Simulation summary

WC gives a (110) slab of TiRu2Si (≈15 Å thick, Si → Pb substitution at the outermost Si sites) an average DOS within approximately ±0.2 eV of the Fermi level of 0.468 states/eV per atom.

DFT-PBEsol gives Pd6NiCu (P4/mmm) an average DOS within approximately ±0.4 eV of the Fermi level of 1.389 states/eV per atom, a spin polarization near EF of -24.10 % and a largest local spin magnetic moment μ_spin of 0.753 μB.

MACE-MPA-0 (machine-learned potential) predicts that nickel substituting for cobalt (NiCo) (site 1 of 5) in Fe3Co5 (P4mm) (1 out of 20) has a substitution energy E_sub of 0.2 eV.

DFT-PBEsol gives a neutral missing zinc atom (VZn) (next to 4 Se) in Mg2Zn2Se3Te (Cm) (32-atom supercell) a calculated largest spacing between adjacent energy levels near the Fermi level of 1.737 eV and a calculated HOMO-LUMO energy gap ΔEHL of 0.000 eV.

DFT-PBEsol gives chlorine substituting for oxygen (ClO) (3-fold site) in a sheet of MnTeMoO6 (1 out of 24) (remark: not the ground state; doubtful: the run may have ended in a false, metastable or unconverged electronic or spin state) a workfunction of 4.9 eV.

LAK gives the (311) surface of diamond cubic Si (Fd-3m) (6.6 Å film, hydrogen-capped) an EA of 3.1 eV.

DFT-PBEsol predicts that In4GaPSb4 (Cm) has a θD from the mean sound velocity of 219.5 K.

DFT-r2SCAN predicts that Pb5Sn3Te8 (Cmmm) has a cell length a of 12.95 Å, a unit-cell edge length b of 12.95 Å and a unit-cell parameter c of 6.477 Å.

DFT (LDA) predicts that carbon substituting for boron (CB) in CsB3H3 (Fm-3m) (1 out of 24) has a calculated largest spacing between adjacent energy levels near the Fermi level of 3.874 eV and a calculated HOMO-LUMO energy gap ΔEHL of 0.000 eV.

optB88-vdW predicts that a (100) film of Sc3SiN (about 9 Å thick (on the ordered crystal's own axes), with Lu for the outermost Sc) has an average DOS within approximately ±0.2 eV of the Fermi level of 0.871 states/eV per atom.

DFT-HSE06 gives the (100) surface of SrCa2Zn2 (Cmmm) (4.4 Å film) (remark: doubtful: it includes the strain energy of another functional's geometry) a surface energy γ of 0.6 J m-2.

DFT-r2SCAN gives silicon substituting for aluminum (SiAl) (site 2 of 4) in Hf3NbAl8 (Cm) (1 out of 24) a substitution energy E_sub of 0.5 eV.